Calculated properties

B2 CoAl (1 1 0) (space group Pm-3m, No. 221), 8.0 Å film
functional: DFT-PBE
DOS near EF (about ±0.2 eV): 0.731 states/eV per atom